First-principles data

formula, system, method, remark, "IS energy referenced to the separated reactants, neutral dangling bond and gas-phase H₂O [eV]", "E_TS − E(DB⁰) − E(H₂O, gas) [eV]"
threefold-coordinated Ge atom bonded to three Si atoms near the interface of strain-relaxed Si₀.₇₅Ge₀.₂₅(001) with SiO₂, "0.5 Å into the Si0.75Ge0.25 from interface 2, total charge 0, reaction: Ge• + H2O → Ge-OH + H", RPBE, "one path at one site in one model; the released atom ends up bonded, not free; an end point may not be fully relaxed; not checked against measurements", 0.13, 2.01